Computed values

Task: estimate the hybrid DFT (HSE06) result for HfTiOS (P6_3mc).
Answer: energy of formation -1.76 eV per atom

Q: What does PET-MAD-S 1.6 (machine-learned potential) give for HgSiF6 (R-3)?
A: The energy of formation is -2.75 eV per atom.

Task: estimate the LMBJ result for NiCN2 (R-3m).
Answer: net moment 0.00 μB per atom

Task: estimate the PET-OMAD-S (machine-learned potential) result for MgPb4Te3SSe (Cm).
Answer: volume 29.2 Å³ per atom

Q: What does HSE06+D3(BJ) give for Sc4Se3SCl4 (Fmm2) (+2% (001) biaxial strain)?
A: The calculated band gap is 2.47 eV.

Q: What does DFT (r2SCAN) give for TaCu2In (Fm-3m) (remark: without LO-TO splitting)?
A: The top optical phonon is 183 cm⁻¹.

Q: What does DFT-PBEsol give for Al4NP2As (R3m) (fixed Ga4NP2As cell) (remark: without LO-TO splitting)?
A: The top optical phonon is 675 cm⁻¹.

Task: estimate the DFT (r2SCAN) result for NaCl-type ScS (-2.25% [001] uniaxial strain).
Answer: density of states within about 0.2 eV of the Fermi level 0.500 states/eV per atom, mean Fermi velocity 7.592 10⁵ m/s, energy relative to the unstrained cell 7.984 meV/atom and uniaxial stress, positive in tension -6.606 GPa